## InGaZnO₄ (space group P2/m), vacancy-hydrogen pair (V_In–Hᵢ), Ga and Zn ordered in rows, charge -1, spin 1/2, on the In site with 6 O at a mean 2.19 Å, about Cs symmetry, nucleus: O with 1 Zn at 2.02 Å and 2 In at 2.22 to 2.23 Å, with the most spin
HSE06 results
N_p↑ − N_p↓ in the atom's PAW sphere: 0.721 electrons

## model SiOCH: methylated a-SiO₂, 2.8 Si-CH₃ nm⁻², 1.4 OH nm⁻², bis(ethylcyclopentadienyl)ruthenium adsorbed on a full inhibitor layer of (dimethylamino)trimethylsilane (bound by SiMe3(NMe2) + H* → SiC3H9* + C2H7N; 0.7 per nm²), in-plane cell area 1.45 nm², pressure of the gas 10 Pa
transition-state theory on r2SCAN+rVV10 results
remark: not checked against measurements; one patch of a glass that a learned potential made; the slab may have a lower form; with estimated vibrations
common logarithm of the fraction of sites occupied by the intact molecule at equilibrium at 250 °C, disregarding reactions: -8.2